DFT results

Crystal & Space group & System & Functional & Remark & Result & experiment \\
\hline
GdGaO3 & Pnma & - & r2SCAN meta-GGA & - & net magnetic moment μ 0.00 Bohr magnetons per atom & - \\
Al2O3 & R-3c & Ar migration by the interstitial mechanism, corundum, charge 0 & HSE06 hybrid DFT & The lowest form's or the saddle's largest moves, in the smaller cell and then in HSE06, add up to over 0.8 Å, so HSE06's value is less sure & migration barrier in the (0 0 1) plane 1.18 eV & - \\
C$_2$H$_6$KN$_4$O$_4$P & Fdd2, No. 43 & (110) slab, top layer H, then O, N, C (out of CH$_2$), 2 H (out of CH$_2$), H, ON, OH$_2$, 2 N and O, from the bulk band edges & r2SCAN+rVV10 & - & CBM depth below vacuum 1.02 eV & - \\
monoclinic ZrO$_2$ & - & oxygen–zirconium divacancy ($\mathrm{V_{O}}$–$\mathrm{V_{Zr}}$) & r2SCAN meta-GGA & - & relative energy of the most stable configuration found at 5.02 Å separation (q = -2, closest pair set to zero) 1.75 eV & - \\
In$_x$Ga$_{1-x}$Se (x = 0.104) & P6$_3$/mmc, No. 194 & statistically disordered mixed crystal & r2SCAN+rVV10 & - & ΔE$_{mix}$ 5.3 meV atom⁻¹; Ω (regular solution model) 0.114 eV per shared site; mass per unit volume 5.07 g/cm^3; (V − V$_{Vegard}$)/V$_{Vegard}$ 0.2 % & - \\
ZnC6H2O4N2·2H2O & P-1 & O vacancy, site 2i at 0.44 0.29 0.13, in equilibrium with the phases into which the crystal would decompose & r2SCAN+rVV10 with HSE06 band edges & further charges may be stable & defect formation energy E^f for a mid-gap Fermi level 0.85 eV & - \\
HgZnSe2 & Pna21 & Zn vacancy, in the growth that favours it most & r2SCAN+rVV10 with HSE06 band edges & - & defect formation energy E^f for a mid-gap Fermi level 1.19 eV & - \\
Al$_2$Ag$_2$TeSe$_3$ & C2, No. 5 & Se antisite on the Te site ($\mathrm{Se_{Te}}$), at the allowed chemical potentials that minimize its formation energy & r2SCAN+rVV10 with HSE06 band edges & Its formation energy is below zero at every Fermi level, so either the crystal takes up this defect in bulk, or a competing phase that would limit it isn't listed & defect formation energy E^f for a mid-gap Fermi level -0.17 eV & - \\
Be$_2$CdSe$_3$ & Fdd2, No. 43 & Se antisite on the Cd site ($\mathrm{Se_{Cd}}$) & r2SCAN with HSE06 band edges & further charges may be stable & unpaired electron count at charge +2 0.00; unpaired electron count at charge +1 1; unpaired electron count at charge 0 0.00; unpaired electron count at charge -2 0.00 & - \\
HfZrO4 & Pc & Ga on Hf's site next to Mg on Hf's site, an ordered alloy & HSE06 hybrid DFT & the host may rearrange around Ga_Hf–Mg_Hf(+2); another spin is within 0.1 eV & total magnetic moment in charge state +2 1 μ_B & - \\
ZnCu$_2$Sr$_2$O$_2$S$_2$ & I4/mmm, No. 139 & (001) slab, top layer half a plane of S, then Sr, from the bulk band edges & r2SCAN meta-GGA & - & CBM depth below vacuum 2.93 eV & - \\
monoclinic TaRbO$_3$ & C2/m, No. 12 & O self-interstitial ($\mathrm{O_{i}}$) & r2SCAN with HSE06 band edges & - & unpaired electron count at charge +2 0.00; unpaired electron count at charge +1 1; unpaired electron count at charge 0 0.00; unpaired electron count at charge -2 0.00 & - \\
Ba$_8$Al$_{10}$O$_{41}$B$_{12}$ & P$\bar{1}$, No. 2 & B-site Be ($\mathrm{Be_{B}}$), Wyckoff 2i, at 0.32 0.15 0.09 in direct coordinates & r2SCAN with HSE06 band edges & further charges may be stable & no-phonon line energy for electron trapping by the defect in charge state 0 4.37 eV; d$_{FC}$ (electron capture, initial charge state 0) 1.38 eV; average phonon energy ⟨ħω⟩ for electron trapping at a defect of charge 0 76 meV; classical NMP barrier (e⁻ capture, initial charge state 0) 1.62 eV; luminescence peak if a centre of charge 0 captures an electron radiatively 2.99 eV; emission FWHM at 300 K for electron capture in charge state 0 0.81 eV & - \\
TiGeTe$_6$ & C2/m, No. 12 & Ti monovacancy ($\mathrm{V_{Ti}}$), at the allowed chemical potentials that minimize its formation energy & r2SCAN+rVV10 with HSE06 band edges & further charges may be stable & defect formation energy E^f for a mid-gap Fermi level 1.11 eV & - \\
pyrite-type PbO$_2$ & - & - & r2SCAN meta-GGA & - & computed bandgap energy 0.00 eV & PbO2 (β, P42/mnm): optical gap 1.7 eV \\
GaP & - & P self-interstitial ($\mathrm{P_{i}}$) & r2SCAN with HSE06 band edges & - & E$_{ZPL}$ (hole capture, initial charge -1) 1.34 eV; Franck–Condon relaxation energy on hole trapping by the -1 charge state 0.29 eV; ⟨ħω⟩ (h⁺ capture, initial q = -1) 30 meV; lower limit on the Huang–Rhys factor for hole capture by a center of charge -1 9.9; classical NMP hole-capture barrier (initial charge state -1) 0.93 eV; E$_{em}$ (radiative h⁺ capture, initial charge -1) 1.04 eV & - \\